{"formula": "Cs2MnFeC6N6", "sg": "#225", "xc": "DFT-r2SCAN", "net magnetization [μ_B/atom]": 0.31}
{"formula": "PdPt5", "sg": "#12", "case": "uniaxial strain ∥ [010]: -2.25%", "xc": "DFT-r2SCAN", "longest Pt–neighbour distance in the first coordination sphere [Å]": 2.816, "mean transverse strain ε_trans [%]": 0.830}
{"formula": "HgInGa4S8", "sg": "#111", "xc": "DFT-HSE06", "remark": "doubtful: it includes the strain energy of another functional's geometry", "E_form [eV/atom]": -0.60}
{"formula": "Ta4InGa", "sg": "#12", "case": "-1% biaxial strain parallel to (001)", "xc": "CHGNet 0.3.0 (machine-learned potential)", "strain energy [meV/atom]": 0.957, "mean in-plane normal stress in the tension-positive convention [GPa]": -0.801}
{"formula": "HfRhPb", "sg": "#62", "case": "fixed HfRhGe cell", "xc": "HISS", "calculated bandgap energy [eV]": 0.00}
{"formula": "Hf4Fe4Cu2Rh2AlIn3", "sg": "Fmm2", "case": "-1% biaxial strain in the (001) plane", "xc": "PBEsol+DMFT", "maximum PM-phase persistent d-shell moment [μ_B]": 0.890, "maximum instantaneous local moment of a d shell [μ_B]": 1.858, "QP mass enhancement": 1.973}
{"formula": "SrCa2TeN4", "sg": "#31", "xc": "PET-MAD-S 1.6 (machine-learned potential)", "volume per atom [Å³ per atom]": 18.3}
{"formula": "Ag2Zn2AlGaS6", "sg": "P1", "xc": "DFT-PBEsol", "lowest ω_opt(Γ) (< 0 if imaginary) [cm⁻¹]": 46.00}